Computed values

## B diffusion along the (10-11)[1-210] symmetric tilt grain boundary in hcp Ru
DFT-PBEsol results
remark: the same calculation in r2SCAN missed its lab check
segregation energy from its most stable site in bulk Ru (negative if bound): -0.55 eV